compound & space group & system & method & remark & result \\
\hline
monoclinic MgPb$_2$SnS$_4$ & P2/m & - & BLYP & - & formation energy -0.72 eV atom⁻¹ \\
triclinic NiWO$_4$ & P-1 & - & HISS & not the ground state & magnetization M 0.33 μB/atom \\
tetragonal RuIn$_3$ & P4$_2$/mnm & (110) in-plane biaxial strain of -1% & optPBE-vdW & - & calculated band gap E$_g$ 0.18 eV \\
monoclinic FeAsTe & P2$_1$/c & - & HSE06 hybrid DFT & - & calculated band gap E$_g$ 1.66 eV \\